Simulation summary

[DFT-r2SCAN] amorphous oxide of Ga and Zn in the atomic ratio 1:1, O atom (of a hydroxyl; neighbours Ga at 1.87 Å (which has 4 O), Ga at 2.06 Å (5 O); H at 0.972 Å; 0.97 Å from the defect) at interstitial H (charge +1; as a hydroxyl; nearest metals Ga at 2.4 Å, Ga at 2.4 Å, Ga at 2.9 Å, Ga at 3.1 Å and Ga at 3.7 Å) (remark: such values missed their lab check; a learned potential made the glass): ¹⁷O quadrupolar coupling constant C_Q = 7.25 MHz, η (EFG) = 0.69
[r²SCAN+rVV10] amorphous SiO2, reaction Si-O + NH3 → Si-NH2 + H-O of one molecule with one Si-O bond, at one 1.63 Å bond picked as typical, with the attacked Si bonded to 4 O, and the leaving O to 2 Si at an angle of 125° to the bond (remark: a learned potential made the glass): ΔZPE of the pre-reaction complex (vs. free molecule + bare glass) = 0.07 eV
[rev-vdW-DF2] interstitial tungsten within the layer of free-standing single-layer 2H-WTe2 (remark: not checked against measurements): uncharged-defect formation energy (μ_W from bulk bcc W) = 2.46 eV
[ωB97M-V/SMD//B3LYP-D4] OH⁻-induced splitting of SiF3-SnH3 (SiGeSn model cluster) at its Si–Sn bond under aqueous conditions, 3 further explicit waters, etchant at 1 mol/L, associative path (remark: this method missed its lab check; in ωB97M-V/SMD it lies below a neighboring minimum, so is no barrier from that side): G_rel of the 4th TS (H transfer, 25 °C, zero at separated reactants) = -71.7 kJ mol⁻¹